Relaxed structures from a DFT study of Re on Si's site at the Lomer edge dislocation in Si (Fd-3m)

They can include metastable forms and reference structures, such as a clean host or a free molecule. Learned potentials proposed many of the starting structures, and made any amorphous part.

The defect in the dipole's cell (ReSi559, net moment 1 μB), relaxed in r2SCAN:
560
Lattice="19.118 -19.3038 -1.9265 19.1181 19.3038 1.9234 0 0 15.3992" pbc="T T T"
Si 19.194 -17.245 -0.002
Si 21.212 -15.864 -0.002
Si 17.383 -15.84 -0.002
Si 15.885 -11.678 -0.003
Si 19.622 -11.737 -0.003
Si 23.467 -11.731 -0.003
Si 12.107 -11.57 -0.01
Si 25.449 -10.368 -0.003
Si 14.033 -10.301 -0.006
Si 17.777 -10.316 -0.003
Si 21.548 -10.344 -0.003
Si 8.274 -6.474 -0.003
Si 12.109 -6.483 -0.004
Si 15.827 -6.308 -0.002
Si 19.537 -6.187 -0.001
Si 23.405 -6.163 -0.003
Si 27.359 -6.036 -0.001
Si 31.282 -6.038 0
Si 10.195 -5.239 -0.002
Si 6.494 -5.021 -0.002
Si 13.894 -5.03 -0.002
Si 17.583 -4.813 -0.003
Si 21.405 -4.8 -0.003
Si 25.299 -4.737 -0.002
Si 33.339 -4.736 -0.001
Si 29.324 -4.577 0.001
Si 9.01 -1.24 -0.001
Si 11.395 -1.241 -0.002
Si 5.412 -0.762 -0.001
Si 14.996 -0.762 -0.004
Si 1.539 -0.705 -0.001
Si 18.885 -0.689 -0.017
Si 35.9 -0.662 -0.004
Si 26.726 -0.582 0.026
Si 31.957 -0.542 -0.003
Si 18.848 -18.589 1.923
Si 17.574 -14.483 1.923
Si 21.392 -14.493 1.923
Si 19.527 -13.104 1.923
Si 23.394 -13.133 1.923
Si 15.822 -12.988 1.925
Si 10.171 -9.047 1.906
Si 14.041 -9.015 1.92
Si 17.781 -8.98 1.923
Si 21.551 -8.952 1.922
Si 25.451 -8.933 1.923
Si 29.316 -8.927 1.923
Si 12.105 -7.771 1.914
Si 8.264 -7.749 1.923
Si 15.887 -7.625 1.921
Si 19.628 -7.557 1.922
Si 23.471 -7.566 1.922
Si 27.379 -7.484 1.923
Si 10.201 -3.992 1.922
Si 6.589 -3.72 1.923
Si 13.809 -3.728 1.923
Si 17.407 -3.446 1.916
Si 21.254 -3.391 1.897
Si 25.188 -3.333 1.92
Si 33.466 -3.337 1.923
Si 29.335 -3.124 1.933
Si 8.512 -2.476 1.923
Si 11.89 -2.477 1.922
Si 4.991 -2.097 1.924
Si 15.409 -2.101 1.921
Si 19.221 -2.033 1.913
Si 23.108 -1.964 1.897
Si 35.57 -2.015 1.922
Si 27.102 -1.916 1.944
Si 31.572 -1.891 1.924
Si 7.941 1.897 1.924
Si 12.457 1.895 1.923
Si 3.937 2.025 1.924
Si 16.461 2.024 1.922
Si 20.325 2.068 1.927
Si 24.104 2.068 1.926
Si 34.514 2.103 1.921
Si 27.614 2.465 1.914
Si 30.995 2.481 1.922
Si 10.197 3.111 1.923
Si 6.044 3.345 1.924
Si 14.351 3.343 1.922
Si 18.3 3.442 1.922
Si 22.132 3.469 1.912
Si 25.687 3.708 1.906
Si 32.916 3.726 1.923
Si 29.298 3.986 1.919
Si 8.258 7.484 1.924
Si 12.133 7.484 1.924
Si 16.04 7.574 1.925
Si 19.867 7.591 1.94
Si 23.62 7.627 1.924
Si 27.332 7.675 1.878
Si 10.196 8.926 1.924
Si 14.059 8.935 1.924
Si 17.946 8.976 1.931
Si 21.728 8.988 1.922
Si 25.459 9.009 1.922
Si 29.269 8.962 1.9
Si 23.684 12.996 1.922
Si 16.113 13.143 1.926
Si 19.978 13.114 1.924
Si 18.115 14.502 1.924
Si 21.932 14.491 1.923
Si 19.196 -17.245 3.848
Si 21.214 -15.864 3.848
Si 17.386 -15.839 3.848
Si 19.626 -11.735 3.848
Si 23.468 -11.73 3.848
Si 12.119 -11.561 3.85
Si 25.45 -10.367 3.848
Si 14.043 -10.294 3.85
Si 21.55 -10.341 3.848
Si 8.28 -6.473 3.848
Si 12.102 -6.498 3.847
Si 15.829 -6.307 3.845
Si 19.545 -6.173 3.837
Si 23.402 -6.16 3.845
Si 27.357 -6.034 3.847
Si 10.198 -5.238 3.848
Si 6.497 -5.023 3.848
Si 13.888 -5.039 3.846
Si 17.583 -4.808 3.842
Si 21.415 -4.778 3.832
Si 25.295 -4.735 3.846
Si 33.338 -4.733 3.848
Si 9.008 -1.243 3.848
Si 11.39 -1.245 3.848
Si 5.413 -0.763 3.849
Si 14.983 -0.767 3.847
Si 1.54 -0.705 3.849
Si 18.86 -0.702 3.845
Si 22.735 -0.66 3.849
Si 35.903 -0.662 3.847
Si 31.961 -0.54 3.849
Si 7.549 0.546 3.849
Si 12.848 0.544 3.848
Si 3.605 0.671 3.849
Si 16.791 0.669 3.847
Si 20.67 0.717 3.847
Si 34.094 0.77 3.847
Si 28.121 1.247 3.846
Si 30.502 1.248 3.848
Si 10.197 4.572 3.848
Si 6.169 4.743 3.849
Si 14.223 4.741 3.848
Si 18.117 4.811 3.848
Si 21.933 4.819 3.844
Si 25.599 5.008 3.84
Si 33.012 5.027 3.848
Si 29.303 5.232 3.845
Si 8.233 6.036 3.849
Si 12.159 6.035 3.848
Si 16.114 6.169 3.848
Si 19.979 6.201 3.847
Si 23.684 6.313 3.846
Si 27.378 6.459 3.841
Si 31.223 6.469 3.846
Si 21.728 10.323 3.847
Si 25.461 10.293 3.847
Si 14.062 10.37 3.85
Si 19.883 11.746 3.848
Si 23.618 11.682 3.846
Si 22.121 15.847 3.848
Si 18.294 15.874 3.848
Si 20.311 17.255 3.848
Si 15.892 -11.675 3.851
Si 17.783 -10.311 3.851
Si 31.283 -6.041 3.851
Si 29.326 -4.582 3.853
Si 26.68 -0.552 3.854
Si 24.545 0.761 3.863
Si 17.953 10.36 3.855
Si 16.036 11.743 3.852
Si 12.136 11.818 3.85
Si 18.848 -18.589 5.773
Si 17.574 -14.483 5.774
Si 21.392 -14.493 5.773
Si 19.527 -13.104 5.773
Si 23.394 -13.133 5.772
Si 15.82 -12.99 5.774
Si 10.173 -9.046 5.792
Si 14.045 -9.012 5.777
Si 17.79 -8.966 5.773
Si 21.552 -8.947 5.772
Si 25.45 -8.931 5.772
Si 29.315 -8.926 5.772
Si 12.107 -7.769 5.782
Si 8.265 -7.747 5.774
Si 15.891 -7.618 5.775
Si 23.471 -7.562 5.772
Si 19.639 -7.537 5.772
Si 27.378 -7.481 5.773
Si 10.198 -3.994 5.774
Si 6.587 -3.721 5.773
Si 13.804 -3.731 5.771
Si 17.395 -3.455 5.771
Si 21.224 -3.43 5.772
Si 25.173 -3.343 5.773
Si 33.465 -3.337 5.773
Si 29.322 -3.115 5.774
Si 8.51 -2.477 5.773
Si 11.886 -2.479 5.774
Si 4.99 -2.097 5.774
Si 15.402 -2.104 5.771
Si 19.206 -2.047 5.772
Si 23.069 -2.025 5.772
Si 35.57 -2.016 5.772
Si 27.07 -1.899 5.776
Si 31.57 -1.891 5.773
Si 7.94 1.897 5.774
Si 12.454 1.895 5.773
Si 3.938 2.024 5.774
Si 16.456 2.022 5.772
Si 20.316 2.06 5.773
Si 24.108 2.099 5.779
Si 34.518 2.103 5.772
Si 27.62 2.474 5.774
Si 30.998 2.48 5.774
Si 10.197 3.11 5.773
Si 6.044 3.344 5.774
Si 14.349 3.342 5.773
Si 18.296 3.439 5.773
Si 22.123 3.467 5.773
Si 25.7 3.72 5.775
Si 32.92 3.725 5.773
Si 29.306 3.992 5.773
Si 8.259 7.484 5.774
Si 12.134 7.483 5.774
Si 16.042 7.571 5.773
Si 19.882 7.567 5.772
Si 23.614 7.623 5.772
Si 27.369 7.731 5.773
Si 10.197 8.926 5.774
Si 14.061 8.934 5.774
Si 17.957 8.961 5.773
Si 21.727 8.987 5.772
Si 25.457 9.01 5.772
Si 29.299 8.999 5.773
Si 23.686 12.995 5.772
Si 16.111 13.147 5.774
Si 19.98 13.114 5.773
Si 18.115 14.503 5.773
Si 21.933 14.49 5.772
Si 19.194 -17.246 7.698
Si 21.212 -15.864 7.697
Si 17.383 -15.84 7.698
Si 15.886 -11.675 7.698
Si 19.622 -11.736 7.698
Si 23.466 -11.73 7.697
Si 12.107 -11.569 7.707
Si 25.448 -10.367 7.697
Si 14.034 -10.3 7.702
Si 17.779 -10.312 7.695
Si 21.548 -10.342 7.697
Si 8.275 -6.474 7.701
Si 12.11 -6.482 7.701
Si 15.831 -6.304 7.701
Si 19.545 -6.174 7.707
Si 23.403 -6.16 7.7
Si 27.357 -6.034 7.699
Si 31.282 -6.039 7.695
Si 10.195 -5.238 7.7
Si 6.494 -5.021 7.699
Si 13.895 -5.029 7.7
Si 17.585 -4.806 7.701
Si 21.414 -4.78 7.711
Si 25.295 -4.736 7.7
Si 33.339 -4.736 7.697
Si 29.324 -4.579 7.696
Si 9.007 -1.243 7.698
Si 11.39 -1.244 7.699
Si 5.413 -0.763 7.699
Si 14.982 -0.767 7.697
Si 1.54 -0.705 7.699
Si 18.86 -0.703 7.698
Si 22.734 -0.66 7.695
Si 35.902 -0.662 7.697
Si 26.678 -0.552 7.699
Si 31.96 -0.54 7.698
Si 7.548 0.546 7.699
Si 12.848 0.544 7.698
Si 3.605 0.67 7.699
Si 16.791 0.668 7.697
Si 20.669 0.717 7.698
Si 24.544 0.761 7.697
Si 34.094 0.77 7.697
Si 28.12 1.247 7.702
Si 30.501 1.248 7.7
Si 10.197 4.572 7.699
Si 6.169 4.743 7.699
Si 14.223 4.741 7.698
Si 18.117 4.811 7.697
Si 21.932 4.82 7.701
Si 25.598 5.009 7.708
Si 33.01 5.025 7.699
Si 29.302 5.231 7.703
Si 8.233 6.036 7.699
Si 12.159 6.035 7.699
Si 16.114 6.169 7.698
Si 19.978 6.201 7.697
Si 23.683 6.313 7.698
Si 27.378 6.46 7.705
Si 31.222 6.468 7.7
Si 21.728 10.324 7.697
Si 25.462 10.295 7.697
Si 14.063 10.368 7.698
Si 17.953 10.361 7.691
Si 16.036 11.744 7.695
Si 19.883 11.746 7.697
Si 23.618 11.683 7.698
Si 12.138 11.816 7.7
Si 22.121 15.847 7.698
Si 18.294 15.873 7.698
Si 20.311 17.254 7.698
Si 18.844 -18.59 9.623
Si 17.565 -14.483 9.623
Si 21.388 -14.493 9.622
Si 19.521 -13.105 9.622
Si 23.392 -13.134 9.622
Si 15.811 -12.99 9.623
Si 10.177 -9.034 9.629
Si 14.043 -9.011 9.624
Si 17.781 -8.979 9.622
Si 21.552 -8.951 9.623
Si 25.451 -8.932 9.622
Si 29.316 -8.927 9.622
Si 12.111 -7.762 9.625
Si 8.259 -7.75 9.625
Si 15.889 -7.622 9.623
Si 19.628 -7.557 9.622
Si 23.472 -7.566 9.622
Si 27.379 -7.483 9.622
Si 10.199 -3.991 9.624
Si 6.588 -3.719 9.624
Si 13.81 -3.723 9.625
Si 17.406 -3.446 9.628
Si 21.25 -3.394 9.645
Si 25.185 -3.333 9.625
Si 33.466 -3.338 9.622
Si 29.33 -3.12 9.617
Si 8.511 -2.475 9.624
Si 11.889 -2.476 9.624
Si 4.99 -2.096 9.624
Si 15.41 -2.098 9.624
Si 19.219 -2.035 9.631
Si 23.102 -1.968 9.645
Si 35.57 -2.016 9.622
Si 27.091 -1.908 9.614
Si 31.571 -1.892 9.622
Si 7.94 1.897 9.623
Si 12.456 1.895 9.624
Si 3.936 2.024 9.624
Si 16.459 2.023 9.623
Si 20.323 2.068 9.619
Si 24.102 2.071 9.635
Si 34.513 2.102 9.623
Si 27.61 2.466 9.633
Si 30.992 2.479 9.626
Si 10.197 3.111 9.624
Si 6.044 3.344 9.623
Si 14.351 3.343 9.624
Si 18.298 3.441 9.623
Si 22.13 3.471 9.633
Si 25.684 3.71 9.642
Si 32.914 3.724 9.624
Si 29.296 3.985 9.628
Si 8.258 7.484 9.623
Si 12.133 7.484 9.623
Si 16.04 7.574 9.622
Si 19.865 7.594 9.603
Si 23.622 7.63 9.619
Si 10.195 8.927 9.623
Si 14.06 8.935 9.624
Si 17.945 8.977 9.614
Si 21.728 8.989 9.623
Si 25.461 9.012 9.621
Si 29.27 8.963 9.645
Si 23.684 12.996 9.623
Si 16.113 13.143 9.622
Si 19.978 13.114 9.622
Si 18.114 14.503 9.623
Si 21.931 14.491 9.623
Si 27.333 7.676 9.668
Si 19.18 -17.243 11.548
Si 21.204 -15.864 11.547
Si 17.363 -15.84 11.547
Si 15.886 -11.678 11.548
Si 19.623 -11.737 11.547
Si 23.467 -11.731 11.547
Si 12.112 -11.563 11.548
Si 25.449 -10.368 11.547
Si 14.038 -10.298 11.548
Si 17.778 -10.316 11.548
Si 21.549 -10.344 11.547
Si 8.274 -6.473 11.549
Si 12.109 -6.482 11.548
Si 15.827 -6.307 11.548
Si 19.536 -6.188 11.545
Si 23.404 -6.163 11.547
Si 27.359 -6.035 11.547
Si 31.281 -6.038 11.547
Si 10.194 -5.238 11.548
Si 6.493 -5.021 11.549
Si 13.894 -5.029 11.548
Si 17.582 -4.812 11.547
Si 21.405 -4.801 11.546
Si 25.298 -4.737 11.547
Si 33.339 -4.736 11.547
Si 29.323 -4.576 11.547
Si 9.009 -1.24 11.548
Si 11.393 -1.241 11.549
Si 5.412 -0.762 11.549
Si 14.995 -0.761 11.55
Si 1.538 -0.705 11.55
Si 35.899 -0.662 11.548
Si 26.7 -0.571 11.535
Si 31.955 -0.542 11.549
Si 7.548 0.547 11.549
Si 12.856 0.546 11.549
Si 3.603 0.671 11.549
Si 16.806 0.675 11.549
Si 34.087 0.767 11.547
Si 10.196 4.573 11.548
Si 6.167 4.743 11.548
Si 14.223 4.743 11.548
Si 18.115 4.821 11.542
Si 21.887 4.901 11.502
Si 32.997 5.027 11.548
Si 8.232 6.036 11.549
Si 12.158 6.036 11.548
Si 16.109 6.174 11.55
Si 19.942 6.25 11.528
Si 23.694 6.312 11.538
Si 21.725 10.325 11.547
Si 14.061 10.371 11.547
Si 17.953 10.359 11.545
Si 16.036 11.743 11.547
Si 19.881 11.747 11.547
Si 23.615 11.684 11.548
Si 12.135 11.82 11.548
Si 22.12 15.848 11.548
Si 18.293 15.873 11.548
Si 20.31 17.255 11.548
Si 18.879 -0.691 11.56
Si 22.767 -0.591 11.609
Si 20.692 0.74 11.552
Si 24.643 0.833 11.611
Si 28.12 1.236 11.562
Si 30.495 1.245 11.551
Si 29.27 5.218 11.561
Si 27.291 6.357 11.594
Si 31.197 6.456 11.555
Si 25.455 10.291 11.55
Si 25.503 4.85 11.665
Si 18.845 -18.589 13.473
Si 17.565 -14.484 13.471
Si 21.388 -14.493 13.472
Si 19.522 -13.106 13.471
Si 23.392 -13.134 13.471
Si 15.81 -12.992 13.472
Si 10.177 -9.035 13.468
Si 14.044 -9.012 13.472
Si 17.783 -8.978 13.472
Si 21.552 -8.951 13.472
Si 25.452 -8.933 13.472
Si 29.316 -8.927 13.472
Si 8.259 -7.75 13.472
Si 12.111 -7.763 13.471
Si 15.89 -7.622 13.472
Si 19.631 -7.555 13.472
Si 23.473 -7.566 13.472
Si 27.38 -7.483 13.472
Si 10.198 -3.992 13.473
Si 6.588 -3.718 13.473
Si 13.808 -3.725 13.473
Si 17.398 -3.455 13.472
Si 21.224 -3.436 13.471
Si 25.19 -3.34 13.472
Si 33.466 -3.339 13.473
Si 29.327 -3.12 13.473
Si 8.511 -2.474 13.473
Si 11.888 -2.478 13.473
Si 4.99 -2.096 13.474
Si 15.408 -2.101 13.472
Si 19.212 -2.051 13.471
Si 23.073 -2.033 13.469
Si 35.57 -2.017 13.472
Si 27.09 -1.9 13.474
Si 31.57 -1.895 13.473
Re 23.446 1.594 13.511
Si 7.941 1.897 13.473
Si 12.471 1.898 13.473
Si 3.931 2.025 13.474
Si 16.505 2.034 13.472
Si 20.451 2.112 13.469
Si 34.482 2.108 13.471
Si 27.459 2.437 13.474
Si 30.933 2.498 13.471
Si 10.202 3.112 13.473
Si 6.042 3.345 13.473
Si 14.371 3.348 13.473
Si 25.25 3.257 13.475
Si 18.349 3.467 13.471
Si 22.193 3.674 13.461
Si 32.874 3.727 13.471
Si 29.178 3.954 13.473
Si 8.258 7.484 13.473
Si 12.133 7.484 13.473
Si 16.038 7.577 13.473
Si 19.869 7.588 13.472
Si 23.607 7.616 13.471
Si 27.349 7.698 13.472
Si 10.195 8.927 13.474
Si 14.058 8.938 13.473
Si 17.948 8.975 13.473
Si 21.726 8.99 13.472
Si 25.451 9.001 13.472
Si 29.281 8.978 13.472
Si 23.683 12.997 13.472
Si 16.112 13.143 13.473
Si 19.978 13.114 13.473
Si 18.114 14.502 13.473
Si 21.931 14.491 13.473
Si 22.776 -0.589 15.326
Si 25.504 4.85 15.284
Si 7.549 0.546 15.398
Si 12.857 0.546 15.397
Si 3.604 0.671 15.399
Si 16.809 0.675 15.394
Si 20.699 0.746 15.39
Si 24.68 0.809 15.371
Si 34.088 0.768 15.397
Si 28.129 1.237 15.385
Si 30.502 1.249 15.396
Si 10.196 4.573 15.398
Si 6.168 4.743 15.398
Si 14.223 4.743 15.398
Si 18.116 4.821 15.401
Si 21.889 4.89 15.433
Si 32.996 5.025 15.395
Si 29.271 5.218 15.384
Si 8.232 6.036 15.398
Si 12.158 6.036 15.398
Si 16.109 6.173 15.396
Si 19.945 6.245 15.414
Si 23.692 6.308 15.402
Si 27.292 6.357 15.351
Si 31.198 6.456 15.388
Si 21.725 10.325 15.397
Si 25.455 10.29 15.394
Si 14.061 10.371 15.399
Si 17.953 10.359 15.401
Si 16.036 11.743 15.399
Si 19.881 11.747 15.398
Si 23.615 11.683 15.397
Si 12.135 11.82 15.399
Si 22.12 15.847 15.398
Si 18.293 15.873 15.398
Si 20.311 17.254 15.398
